First-principles data

tungsten(IV) sulfide, ultrathin sheet
functional: DFT-HSE06
ionisation energy: 6.2 eV

ordered Mg0.5Zn0.25Cd0.25Te in P-4m2, 3 + 3 superlattice
functional: mBJ
mh* (harmonic average over directions): 0.552 m0

PtSSeSnTe2 in P3m1, 1 + 1 superlattice
functional: PBE+D3(BJ)
V/N: 24 Å3/atom

AlAsBN in P-6m2
functional: PET-OMat-S+D3(BJ) (machine-learned potential)
V/N: 15 Å3/atom

4H-zinc monoselenide
functional: GW (G₀W₀@PBE)
theoretical band gap Eg: 2.4 eV
expt.: ZnSe (F-43m): band gap = 2.67 eV (300 K, direct)

SnSi2 in I41/amd
functional: PET-OMat-S (machine-learned potential)
bulk modulus: 63 GPa

tungsten(IV) telluride, ultrathin sheet
functional: DFT-r2SCAN
CBM depth below vacuum: 3.6 eV

ordered TiMo0.5W0.5Se4 in P-6m2, 2 + 2 superlattice
functional: DFT-r2SCAN
remark: doubtful: it includes the strain energy of another functional's geometry
E_form: -0.9 eV per atom

Bi2Cu2InPd2Sn in P3m1, 2 + 2 superlattice
functional: DFT-r2SCAN
E_form: -0.2 eV per atom

InGaSe2, sheet, two layers, turned 180°, Se over a hollow
functional: PBEsol+D3(BJ)
remark: doubtful
ionisation energy: 5.6 eV

K2PtSe2 in Immm
functional: DFT (LDA)
crystal density: 5.678 g cm⁻³
mean nearest-neighbour (NN) spacing: 2.785 Å
unit-cell edge length a: 3.726 Å
b: 7.137 Å
c: 9.485 Å
mean separation ⟨d⟩ between selenium and its 2 closest neighbors: 2.463 Å

GeSb2Se4, ultrathin sheet, two layers, parallel, Se over a deeper Se
functional: DFT (LDA)
density of states N(E) averaged over approximately EF ± 0.2 eV: 0.116 states/eV per atom